DFT results

Crystal & Space group & System & Method & Remark & Result \\
\hline
4H-carborundum & - & $\mathrm{Mo_{i}}$, M$_{tot}$ = 1 μ_B at q = +1, M$_{tot}$ = 0 μ_B at q = 0 & HISS & such values missed their lab check & vertical PL energy, conduction band electron captured by the defect at q = +1 0.95 eV; vertical optical ionization energy, electron to the conduction band, initial charge state 0 1.75 eV; vertical emission energy for radiative capture of a hole by the defect in charge state 0 1.93 eV; vertical photoionisation energy for hole release from charge state +1 2.73 eV \\
F/diamond(100), coverage 11.9 F nm⁻², adsorbed on the clean 2×1 reconstruction with symmetric dimers & - & reaction HF(g) → F(surface) + 1/2 H2(g), 1.01 nm² surface cell & rev-vdW-DF2//r²SCAN+rVV10 & r2SCAN+rVV10 missed its lab check on metals; r2SCAN+rVV10's magnetism here may be an artefact & average reaction energy from zero to this coverage -0.94 eV \\
Si etch reaction in which OH⁻(aq) accompanied by N(CH$_{3}$)$_{4}$⁺(aq) cleaves the Si-Si bond of the model cluster SiH$_{2}$(SiH$_{3}$)-SiH$_{3}$ & - & reactants plus 3 explicit H2O, preformed etchant complex conc. 1 M, associative mechanism & PBE0-D3(BJ)/SMD//B3LYP-D4 & this method missed its lab check; no saddle was found, so a constrained structure stands in for it & Gibbs free energy ΔG at 25 °C of the second transition state, in which the Si–Si bond breaks, referenced to infinitely separated reactants 59.7 kJ/mol \\
rock-salt MgO & - & stress-free, space group Fm-3m, pseudocubic axes a ≤ b ≤ c, single domain at 0 K and fixed strain & r²SCAN+rVV10 with PBEsol's Born charges and ε∞ & not checked against measurements; r2SCAN+rVV10 misses the rise in permittivity seen in real (Be,Mg)O films & effective dielectric constant along the c axis over a ±1 MV/cm field range 9.47; P$_{ind}$ along c (E = 1 MV/cm) 0.75 μC/cm²; volumetric capacitive energy density at 1 MV cm⁻¹ along c 0.38 J/cm³ \\
tetragonal PtCd & P4/mmm & - & r²SCAN + Boltzmann transport & this method missed its lab check & phonon-limited electrical resistivity along a at 373 K 5.67 μΩ cm; c-axis phonon-limited resistivity at 373 K 3.39 μΩ cm; direction-averaged phonon-limited resistivity at 373 K 4.63 μΩ cm \\
interstitial H in a non-crystalline In-Ga-Zn mixed oxide (In:Ga:Zn = 4:2:3 by moles of metal) & - & site-averaged value & DD-PBE0 & a learned potential made the glass; not checked against measurements; leaves out levels buried in the valence band, so may be too shallow; some of its traps are shallow in r2SCAN, and may ionise in a larger cell & filled Kohn-Sham defect level relative to the conduction band minimum (charge -1, as a hydroxyl beside two trapped electrons) -1.45 eV \\
monoclinic HfO2 & P21/c & Ni on Hf's site, charge +1, spin 1/2, about C1 symmetry, nucleus: O with 3 Hf at 2.03 to 2.16 Å, 3.01 Å from the atom with the most spin & HSE06 & a lower, rearranged state exists; the ground state is unsure & isotropic hyperfine parameter a for ¹⁷O -2.90 MHz; axial component of the ¹⁷O hyperfine tensor, (A∥ − A$_{iso}$)/2 -3.36 MHz; e²qQ/h for ¹⁷O -1.04 MHz; EFG asymmetry parameter η 0.81; site spin magnetisation (Voronoi-cell integration) 0.017 electrons; local p-channel spin population (PAW-sphere projection) 0.016 electrons \\
oxygen vacancy (V_O) in a-In$_{2}$O$_{3}$ & - & site-averaged value & HSE06 + transition-state theory with r²SCAN prefactors & a learned potential made the glass; not checked against measurements & log10 k$_{hop}$(100 °C) in s⁻¹, minimum-E$_{m}$ vacancy jump, vacancy charge +2 4.5; log10 k$_{hop}$(250 °C) in s⁻¹, minimum-E$_{m}$ vacancy jump, vacancy charge +2 6.8; log10 k$_{hop}$(400 °C) in s⁻¹, minimum-E$_{m}$ vacancy jump, vacancy charge +2 8.1 \\
am-InGaZnO$_{4}$ & - & Ga atom (bonded to 4 O; 2.84 Å from the defect) at an O vacancy (charge 0; the missing O was bonded to 1 In and 2 Zn; nearest metals Zn at 1.9 Å, In at 1.9 Å, Zn at 2.3 Å, Ga at 2.8 Å and Ga at 3.0 Å) & r²SCAN & not checked against measurements; a learned potential made the glass; with the core hole its sign may differ & initial-state contribution to the Ga 1s binding energy shift from the average over Ga atoms in the defect-free film 0.10 eV; initial-state contribution to the Ga 1s binding energy shift, referenced to the same atom with no defect present 0.09 eV \\
clean TiN(100) & - & 1.78 nm² supercell & r²SCAN+rVV10 & - & work function Φ 2.78 eV \\
a-Ga-Zn-O (cation ratio Ga:Zn = 2:1) & - & O atom (neighbours Zn at 1.95 Å (which has 4 O), Zn at 2.03 Å (4 O), Zn at 2.04 Å (3 O), Zn at 2.19 Å (5 O); 2.46 Å from the defect) with the most spin in its sphere at interstitial H (charge 0; as H on metal; nearest metals Zn at 1.7 Å, Zn at 1.8 Å, Zn at 2.1 Å, Ga at 3.3 Å and Ga at 3.5 Å) & HSE06 on r²SCAN geometries & a learned potential made the glass; this form is never the stable one in HSE06 & contact hyperfine parameter for O-17 -14.0 MHz; ¹⁷O hyperfine principal value (smallest in magnitude) 42.0 MHz; principal ¹⁷O HFCC (middle in magnitude) 43.0 MHz; ¹⁷O hyperfine coupling A$_{zz}$ (largest-magnitude principal value) -127 MHz \\
SiH$_{3}$ on Ru(10$\bar{1}$1) & - & surface cell area 0.93 nm² & optB88-vdW//rev-vdW-DF2 & at best metastable in rev-vdW-DF2 & E$_{f}$ per adsorbate at 1.1 nm⁻² (average, referenced to SiH$_{4}$(g) and H$_{2}$(g)) -2.40 eV; E$_{f}$ per adsorbate at 2.2 nm⁻² (average, referenced to SiH$_{4}$(g) and H$_{2}$(g)) -2.35 eV; E$_{f}$ per adsorbate at 3.2 nm⁻² (average, referenced to SiH$_{4}$(g) and H$_{2}$(g)) -2.29 eV; E$_{f}$ per adsorbate at 4.3 nm⁻² (average, referenced to SiH$_{4}$(g) and H$_{2}$(g)) -2.24 eV; E$_{f}$ per adsorbate at 5.4 nm⁻² (average, referenced to SiH$_{4}$(g) and H$_{2}$(g)) -2.07 eV; E$_{f}$ per adsorbate at 6.5 nm⁻² (average, referenced to SiH$_{4}$(g) and H$_{2}$(g)) -1.62 eV \\